{"formula": "wurtzite GaN with Mg on 8.33% of the cation sites and Zr on 8.33% of the cation sites", "case": "stress-free, one quasi-random Ga40Mg4Zr4N48 cell, uniform polarization reversal through the layered hexagonal structure", "xc": "PBEsol", "remark": "the same calculation in r2SCAN+rVV10 missed its lab check; real films switch at far lower fields", "intrinsic coercive field from the path's steepest slope (forward) [MV/cm]": 29.3, "intrinsic coercive field from the path's steepest slope (backward) [MV/cm]": 27.8}
{"formula": "amorphous InGaZnO_x (In/Ga/Zn molar ratio 5/1/3)", "case": "O atom (bonded to 2 In and 2 Zn; 3.97 Å from the defect) at interstitial H (charge -1; as a hydroxyl; nearest metals Zn at 2.4 Å, In at 2.6 Å, Zn at 2.6 Å, In at 2.7 Å and Zn at 2.9 Å)", "xc": "r2SCAN", "remark": "such values missed their lab check; a learned potential made the glass; it may ionize in a larger cell; metals trap two of the electrons, and in HSE06 such forms are almost never as stable as charge +1; includes a lasting rearrangement of the glass", "quadrupole coupling C_Q of ¹⁷O [MHz]": 1.66, "field-gradient asymmetry η": 0.83}
{"formula": "fcc Al(111) under a thin melt-quenched SiO2 layer deposited with about 4 extra O atoms per nm²", "case": "layer loading 42 atoms per square nanometre, mean of 2 model structures, 111 Å² cell in plane", "xc": "r2SCAN", "remark": "a learned potential made the layer", "mean Al-O bond length between added atoms and the substrate [Å]": 1.83, "mean Al-Si bond length between added atoms and the substrate [Å]": 2.54}
{"formula": "the reaction HMe-amd* → Me-amd* + H* on Al/Rh-terminated RhAl(110)", "case": "HMe-amd: N,N'-dimethylacetamidine, Me-amd: N,N'-dimethylacetamidinate", "xc": "rev-vdW-DF2", "N-H distance in the transition state (breaking bond) [Å]": 1.36, "magnitude of the transition state's imaginary frequency (rigid slab) [cm-1]": 1046, "net Bader charge on the adsorbate in the transition state [e]": -0.35, "zero-point correction to the forward barrier [eV]": -0.19}
{"formula": "Lu5Ge3C", "sg": "P63/mcm", "case": "DFT-r2SCAN optimised crystal structure", "xc": "LAK", "product ρλ of resistivity and mean free path (constant mean free path, along a) [×10⁻¹⁶ Ω m²]": 53.6, "product ρλ of resistivity and mean free path (constant mean free path, along c) [×10⁻¹⁶ Ω m²]": 14.0, "product ρλ of resistivity and mean free path (constant mean free path, from the conductivity's mean over directions) [×10⁻¹⁶ Ω m²]": 27.6}
{"formula": "4H-SiC", "sg": "P63mc", "case": "N on C's site next to interstitial F, in its lowest form at each charge", "xc": "HSE06", "remark": "the pair may not be bound; not checked against measurements", "relaxation volume (charge +2, Fermi level at the valence band top) [Å³]": 7.0, "relaxation volume (charge +2, Fermi level at the conduction band bottom) [Å³]": 7.8, "slope of the formation energy with tensile biaxial strain in the (001) plane (charge +2, Fermi level at the valence band top) [meV/%]": -83, "slope of the formation energy with tensile strain under uniaxial stress along [100] (charge +2, Fermi level at the valence band top, minimum over orientations) [meV/%]": -34, "slope of the formation energy with tensile strain under uniaxial stress along [100] (charge +2, Fermi level at the valence band top, maximum over orientations) [meV/%]": -30}
{"formula": "intermediate in the aqueous cleavage of the Si-Cl bond of Si(OSiH3)2(OH)-Cl (a cluster model of SiO2 with leftover Cl) by HF", "case": "3 further explicit waters, etchant at 1 mol/L, associative path; at this point: adduct", "xc": "B3LYP-D4/C-PCM", "Si-Cl distance (bond to the leaving group) [Å]": 2.368, "Si-F distance (new bond) [Å]": 1.723, "angle between the new bond and the bond to the leaving group [degrees]": 176}
{"formula": "a-TiO2 slab with 4.1 surface OH per nm²", "case": "reaction O-H* + Hf(NMe2)4 → O-Hf(NMe2)3* + HNMe2 (Hf(NMe2)4 = tetrakis(dimethylamido)hafnium) at a full inhibitor layer of butanethiol (bound by BuSH + OH* → C4H9S* + H2O; 2.7 per nm²), in-plane cell area 1.46 nm²", "xc": "rev-vdW-DF2//r²SCAN+rVV10", "remark": "not checked against measurements; a surface atom is drawn up, over an unknown barrier; one patch of a glass that a learned potential made", "reaction energy (from the separated reactants to the adsorbed products) [eV]": -1.69, "reaction energy (from the separated reactants to the separated products) [eV]": -0.91}
{"formula": "gaseous In(MeCp)Me", "case": "name: methyl(methylcyclopentadienyl)indium", "xc": "ωB97M-V without VV10//ωB97X-D3(BJ)", "remark": "not checked against measurements", "mean static electronic polarizability [Å³]": 19.4}
{"formula": "CoSi", "sg": "P213", "case": "point defect Al_Si", "xc": "PBEsol", "remark": "not checked against measurements", "formation energy relative to that of Al's most stable site (extreme Co-rich limit, where a native defect costs no energy) [eV]": 0.00, "formation energy relative to that of Al's most stable site (extreme Si-rich limit, where a native defect costs no energy) [eV]": 0.00, "formation energy relative to that of Al's most stable site (chemical potentials midway between their two extremes) [eV]": 0.00}
{"formula": "a-GaZnO (Ga:Zn = 2:1)", "case": "Ga atom (bonded to 5 O; to 4 O without the defect; 3.74 Å from the defect) at interstitial H (charge -1; as H on metal; nearest metals Ga at 1.7 Å, Ga at 1.8 Å, Ga at 3.2 Å, Ga at 3.3 Å and Ga at 3.6 Å)", "xc": "LAK on r²SCAN geometries", "remark": "such values missed their lab check; a learned potential made the glass; usually not the lowest form at this charge; includes a lasting rearrangement of the glass", "quadrupole coupling C_Q of ⁷¹Ga [MHz]": 12.3}
{"formula": "a-InGaO (In:Ga = 3:1)", "case": "O atom (bonded to 2 In and 1 Ga; 3.41 Å from the defect) at interstitial H (charge -1; as a hydroxyl; nearest metals In at 2.5 Å, In at 2.7 Å, In at 2.7 Å, In at 2.7 Å and In at 2.8 Å)", "xc": "LAK on r²SCAN geometries", "remark": "such values missed their lab check; a learned potential made the glass; it may ionize in a larger cell; metals trap two of the electrons, and in HSE06 such forms are almost never as stable as charge +1", "quadrupole coupling C_Q of ¹⁷O [MHz]": 4.00}
{"formula": "pair of neutral Mg and Rb atoms in vacuum", "case": "different orbitals for different spins, lowest state found", "xc": "scalar-relativistic r²SCAN", "net number of unpaired spins (0.5 Å apart)": 1, "net number of unpaired spins (0.6 Å apart)": 3, "net number of unpaired spins (0.7 Å apart)": 3, "net number of unpaired spins (0.8 Å apart)": 1, "net number of unpaired spins (0.9 Å apart)": 1, "net number of unpaired spins (1 Å apart)": 1}
{"formula": "single Ru atom adsorbed on a pseudomorphic Ni bilayer on Co(0001)", "xc": "transition-state theory on r²SCAN+rVV10 with RPBE's prefactor", "remark": "not checked against measurements; the added element's arrangement is assumed", "rate per path of hopping in the easiest direction (25 °C) [s⁻¹]": 9e+10}
{"formula": "Pt substituting for Te in free-standing monolayer 2H-MoTe2", "xc": "r²SCAN+rVV10 with spin–orbit coupling", "remark": "such values missed their lab check", "transition level above valence band (-1/-2) [eV]": 1.58, "transition level below conduction band (-1/-2) [eV]": -0.54, "transition level relative to the vacuum level (-1/-2) [eV]": -3.36}
{"formula": "a-HfO2 slab with 6.7 surface OH per nm²", "case": "acetylacetone (enol) adsorbed, 1.19 nm² supercell, gas pressure 10 Pa", "xc": "transition-state theory on r²SCAN+rVV10", "remark": "not checked against measurements; one patch of a glass that a learned potential made", "log10 of the equilibrium fractional coverage by the intact molecule, ignoring reactions (250 °C)": -1.3}